{"formula": "model structure 2 for the SiO2-on-Si(001) system", "case": "Si atom (bonded to 1 O at 1.68 Å and 3 Si at 2.34 to 2.40 Å; 2.0 Å from the defect's centre; 2.7 Å into the Si from the interface) at a regular Si-Si bond with added Cl (charge +1; 1.5 Å into the Si from the interface) in a stack", "xc": "r²SCAN ΔSCF on HSE06 geometries", "remark": "atoms' shifts narrowly missed their lab check; one small model of the interface; the named bond stays whole, and another breaks; the frozen core made Si's shifts 12% too large in test molecules", "Si 2p core-level shift relative to the mean binding energy inside defect-free Si [eV]": 1.55}